With DFT (LDA), we obtain for a vanadium substitutional on tantalum in AlB2-type tantalum diboride (P6/mmm) (substitution level 1/8) (remark: doubtful: it includes the strain energy of another functional's geometry) a substitution energy E_sub of -0.14 eV.